DFT results

Compound	Space group	Case	Method	Volume [Å³ per atom]
BiInO₄	Cmmm, #65	(001) biaxial strain, ε = -1.5%	DFT (LDA)	12.9